Computed values

r²SCAN gives MoPd2 (#71) a bulk modulus of 241 GPa.
r2SCAN+U predicts that VMoO2 (#7) has a shear modulus of 66 GPa and a Young's modulus of 174 GPa.
r2SCAN+rVV10 predicts that NdAsO4 (neodymium orthoarsenate) (#141) (remark: 4f moments left out) has a net moment of 0.00 μB per atom.
r²SCAN gives MnCo3Ge2 (#164) a volume of 11.7 Å³ per atom.
HSE gives La8Sc7MoO24 (#2) a computed band gap of 3.10 eV.
r²SCAN predicts that PdGa5 (#140) has a density of 7.36 g/cm³, an energy above competing phases of 13 meV/atom, a cohesive energy of 3.27 eV/atom and a states at Fermi level of 0.20 per eV per atom.
r²SCAN gives hexagonal tantalum disilicide an energy of formation of -0.46 eV per atom. Experiment gives it a formation enthalpy of -28.5 kcal/mol (hexagonal, 298 K).
r2SCAN+rVV10 predicts that Ge64O (#8) (spin polarization neglected) has a computed band gap of 0.34 eV.
HSE predicts that Al15Ge16SbO48 (#149) has a computed band gap of 2.63 eV.
r²SCAN gives Zr4CdC3 (#194) a net moment of 0.00 μB per atom.
r2SCAN+rVV10 predicts that Th2CN (R-3m) has a computed band gap of 0.00 eV.
r²SCAN predicts that the (010) surface of Ti2NbC3 (Pnma) has an adsorption energy of whole H2 in r2SCAN of -0.14 eV.
G₀W₀@r2SCAN (with r2SCAN's spin-orbit coupling added) gives Pb2HfTiO6 (I4mm) a computed least direct gap by G0W0 with spin-orbit coupling of 3.58 eV and a computed excess of the least direct gap over the band gap by G0W0 with spin-orbit coupling of 0.25 eV.
r²SCAN predicts that RbCdGe(100) surface (#14) has a surface energy of 0.19 J/m².
r2SCAN+rVV10 predicts that the (010) surface of BiGaSe3 (Ama2) has a semilocal electron affinity of 4.56 eV and a semilocal ionisation energy of 6.06 eV.
r²SCAN gives ScHf3Si4 (#6) a shear modulus of 94 GPa and a Young's modulus of 233 GPa.
band alignment in G0W0 (on r2SCAN's bands) predicts that the (11-20) surface of SrAl2Sb2O7 (R32) has an ionisation energy by G0W0 of 7.74 eV and an electron affinity by G0W0 of 2.18 eV.
r²SCAN gives the (110) surface of Li2BaSrH6 (Fm-3m) a surface energy of 0.62 J/m².
r2SCAN+rVV10 gives Ge7OsTe16 (I-4) a bulk modulus of 20 GPa.
r2SCAN+rVV10 predicts that ScTaB4 (#71) has a net moment of 0.00 μB per atom.
r²SCAN predicts that UNi4Pt (#216) has a shear modulus of 80 GPa and a Young's modulus of 212 GPa.
HSE predicts that SmCuO2 (#166) (remark: 4f moments left out) has a net moment of 0.00 μB per atom.
r²SCAN gives ErPd2Si2 (I4/mmm) an energy of formation of -0.96 eV per atom.
r²SCAN predicts that Ru2BeGe (Fm-3m) has a shear modulus of 114 GPa and a Young's modulus of 296 GPa.